Simulation summary

compound & system & theory & remark & result \\
\hline
gas-phase protolysis Pt(MeCp)(CH3)(OH)2 + H2O → Pt(MeCp)(OH)3 + CH4 & - & ωB97X-D3(BJ) & - & entropy change of the reaction at 298 K and 1 bar -19.7 J/(mol K); vibrational zero-point term in Δ$_{r}$H 3.6 kJ mol⁻¹ \\
gas-phase protolysis MgCp2 + HCl → MgCpCl + CpH & - & ωB97X-D3(BJ) & - & entropy change of the reaction at 298 K and 1 bar 33.6 J/(mol K); vibrational zero-point term in Δ$_{r}$H 9.8 kJ mol⁻¹ \\
the gas-phase reaction TaF5(PH3) → TaF5 + PH3 & - & PBE0-D3(BJ) & not checked against measurements & entropy change of the reaction at 298 K and 1 bar 132 J/(mol K) \\
oxidative addition of SiH$_{2}$Cl$_{2}$ to Rh(hfac)(CO) in the gas phase, giving RhH(SiHCl$_{2}$)(hfac)(CO) & hfac: hexafluoroacetylacetonate & ωB97X-D3(BJ) & - & entropy change of the reaction at 298 K and 1 bar -178.2 J/(mol K); vibrational zero-point term in Δ$_{r}$H 5.3 kJ mol⁻¹ \\
protonolysis reaction Hf(NH$_{2}$)$_{2}$I$_{2}$(g) + NH$_{3}$(g) → Hf(NH$_{2}$)$_{3}$I(g) + HI(g) & - & ωB97X-D3(BJ) & - & entropy change of the reaction at 298 K and 1 bar -4.7 J/(mol K); vibrational zero-point term in Δ$_{r}$H -12.2 kJ mol⁻¹ \\